Calculated properties

Formula, Space group, System, Theory, Remark, Result
homogeneous gas reaction in which Ga(CH₃)₃ and AlCl₃ swap ligands to yield Ga(CH₃)₂Cl and Al(CH₃)Cl₂, -, -, ωB97M-V//ωB97X-D3(BJ), not checked against measurements, "molar reaction enthalpy ΔrH at T = 298 K -13.9 kJ/mol; ΔG_rxn (100 °C, 1 bar) -20.3 kJ/mol; ΔG_rxn (200 °C, 1 bar) -22.0 kJ/mol; ΔG_rxn (300 °C, 1 bar) -23.8 kJ/mol; ΔG_rxn (400 °C, 1 bar) -25.5 kJ/mol"
"amorphous Si₃N₄, surface groups: 4.3 NH₂/nm² + 4.3 NH/nm²", -, "MoO2Cl2 adsorbed on a full inhibitor layer of benzenethiol (bound by PhSH + NH2* → C6H5S* + NH3; 3.4 per nm²), A = 1.16 nm² per cell", transition-state theory on ωB97M-V//r²SCAN+rVV10, not checked against measurements; one patch of a glass that a learned potential made; the slab has a lower form; with estimated vibrations, "Arrhenius parameter Ea of molecular desorption at 400 °C 0.66 eV; log10[k_des,mol (s⁻¹)] at 250 °C 11.2; log10[k_des,mol (s⁻¹)] at 400 °C 12.6"
clean Cu(111) surface, -, "HfI4 adsorbed on a full inhibitor layer of acetic acid (bound by AcOH → C2H3O2* + ½ H2; 6.7 per nm²), A = 1.48 nm² per cell", r²SCAN+rVV10, not checked against measurements, "molecular E_ads, negative for exothermic adsorption -0.45 eV"
Al(CH₃)₂Cl* dissociation into Al(CH₃)Cl* and CH₃* on Ni(111), -, -, harmonic transition-state theory on optB88-vdW//rev-vdW-DF2, the same calculation in rev-vdW-DF2 missed its lab check on barriers; it probably has a faster way to split, "log10 of the reverse rate constant in s⁻¹ at 300 °C, per site at unit coverages 8.5; log10 of the probability of reaction per surface impingement from the gas at 300 °C 0.0"
gas-phase reaction Fe(CO)4(N2) → Fe(CO)4 + N2, -, -, CCSD(T)//PBE0-D3(BJ), a ground state's spin is unsure; the program warned about an electronic state; a large T1 diagnostic, bond dissociation enthalpy at 298 K 83.0 kJ/mol
"Mo-doped In₂O₃ (Ia-3, 6.25% of In sites substituted, 1.9×10²¹ cm⁻³)", -, "ordered neutral dopants, site CN = 6 (O neighbors), undoped-host lattice (r2SCAN), site sym. -3, w/o SOC", LAK on r²SCAN geometries, "not checked against measurements; another form is close in energy, and other methods may prefer it; dopant states pin the Fermi level, so the carrier count is an estimate", "shift of the lowest majority-spin component of the split CBM relative to the undoped CBM 0.070 eV; spectral weight of the lowest-energy component of the split conduction band edge Ec for majority-spin electrons 77 %; ΔE on doping (2nd-lowest sublevel of the split CB edge, majority spin) 0.451 eV; spectral weight of the second-lowest level into which the conduction band edge splits (majority spin) 20 %"
the aqueous cleavage of the Al-O bond of AlF2(H2O)-OAl(OH)2(H2O) (a cluster model of Al2O3) by HF, -, "3 further explicit waters, etchant at 1 mol/L, a path on which the metal first binds the new group", ωB97M-V/C-PCM//B3LYP-D4, "this method missed its lab check; the change with temperature is unreliable; the metal has fewer neighbors than in many solids, so may react far more easily than its film; the metal may hold too few waters; ωB97M-V's barriers on metals are below measured ones; forms with a further bridge, which can be much lower, were left out", "log₁₀(k_TST/s⁻¹) per bond (80 °C, [etchant] = 1 M) 9.8"
3C-CSi, -, "point defect Fe_Si, neutral, defect concentration 1 × 10²⁰ cm⁻³", r²SCAN + T-matrix and Boltzmann transport, this method missed its lab check, mean phonon-defect scattering rate τ⁻¹ at a frequency of 2 THz 0.10 ns⁻¹; mean phonon-defect scattering rate τ⁻¹ at a frequency of 3 THz 0.62 ns⁻¹; mean phonon-defect scattering rate τ⁻¹ at a frequency of 4 THz 2.7 ns⁻¹; mean phonon-defect scattering rate τ⁻¹ at a frequency of 6 THz 55 ns⁻¹; mean phonon-defect scattering rate τ⁻¹ at a frequency of 8 THz 130 ns⁻¹; mean phonon-defect scattering rate τ⁻¹ at a frequency of 12 THz 61 ns⁻¹
triply Ge-backbonded Ge dangling-bond defect with additional F close to where SiO₂ meets the (001) face of germanium, -, "d_int = 0.7 Å (in Ge, from interface #1)", r²SCAN, one site in one model; shallow levels aren't counted; a lower structure may be missing, equilibrium charge state for any Fermi level position in the Ge gap 0.00 e
C at the asymmetric 52.2° grain boundary (3 -4 0)/(2 -11 10) (Σ75) in fcc Rh, -, "lowest arrangement found, 1.85 solute atoms per nm²", LAK + Landauer transport, the same calculation in r2SCAN missed its lab check on pure metals' clean boundaries, segregation-induced change in GB specific resistance 0.032 fΩ m²; areal resistance 0.435 fΩ m²; average probability that an electron coming from the (3 4̄ 0) grain is reflected 50.7 %; average probability that an electron coming from the (2 1̄1 10) grain is reflected 50.2 %; Landauer conductance divided by cross-sectional area 1.161 ×10¹⁵ S/m²
α-Al2O3, R-3c, "C on O's site, charge 0, spin 1, about C2 symmetry, nucleus: O with 4 Al at 1.85 to 2.06 Å, 2.6 Å from the atom with the most spin, mean of 2 alike", r²SCAN on HSE06 geometries, in a test radical the isotropic part was over 25% off the all-electron value, ¹⁷O isotropic hyperfine coupling constant -16.3 MHz; A_dip(¹⁷O) (A∥ = A_iso + 2A_dip) -4.99 MHz
GaInO₄Zn, "P2/m, #10", "point defect Co_Ga, Ga and Zn ordered in rows, charge +1, spin 3/2, about Cs symmetry, nucleus: O with 1 Co at 1.86 Å, 2 Zn at 2.01 Å and 1 Ga at 2.16 Å, 1.86 Å from the atom with the most spin", DD-PBE0 on HSE06 geometries, the ground state is unsure, ¹⁷O isotropic hyperfine coupling constant -16.0 MHz; A_dip(¹⁷O) (A∥ = A_iso + 2A_dip) 4.36 MHz; site spin magnetisation (Voronoi-cell integration) 0.132 electrons